GW (G0W0@PBE) predicts that RbYS2 (R-3m) has a computed minimum direct energy gap of 4.472 eV.